First-principles data

compound	space group	case	functional	remark	result
trigonal TiNbGaC	P-3m1	-	OFR2	-	electronic DOS in a window of about ±0.4 eV centered on the Fermi energy 0.348 states/eV per atom
cubic LaCu7O12	Im-3	-	r2SCAN+rVV10+SOC	-	electronic DOS in a window of about ±0.4 eV centered on the Fermi energy 0.381 states/eV per atom
YCu3P2	P-1	neutral P vacancy (5-fold site), 24-atom cell	r²SCAN	doubtful: this method may have relaxed the cell to another structure than the given one	electronic DOS in a window of about ±0.4 eV centered on the Fermi energy 0.200 states/eV per atom
tetragonal CuAsO4	I-4	Ag(Cu) center, substitution level 1/4	vdW-DF-cx	doubtful: it includes the strain energy of another functional's geometry	energy of substitution 0.86 eV
monoclinic InGa2As2Sb	Cm	-	HSE06	-	cell length a 13.96 angstrom; lattice constant b 4.224 angstrom; c lattice constant 5.987 angstrom; mass per unit volume 5.464 g cm⁻³; mean nearest-neighbor separation 2.522 angstrom; conventional unit cell angle β 115.1 °
monoclinic MnPtSe4	C2/m	Cr(Mn) center, substitution level 1/6	r2SCAN+rVV10	not the ground state	lattice constant b 3.666 angstrom; c lattice constant 6.315 angstrom; mean dopant–neighbour distance over the 6 closest atoms 2.518 angstrom; ΔV_atom/V_atom 0.581 %
monoclinic MgCd2STe2(010)	Cm	thickness t = 11.0 Å	HSE06	-	mean nearest-neighbor separation 2.574 angstrom; z_max − z_min of the slab's atomic positions 9.523 angstrom; shortest interatomic distance 2.365 angstrom
CoC4N2H4Cl2	-	As(C) center in a sheet, substitution level 1/8	HLE17	doubtful: the moment doesn't fit the electron count, so bands are partly filled on this k-mesh	M_tot per cell 2.42 μ_B; highest spin magnetic moment among all atomic sites 1.124 μ_B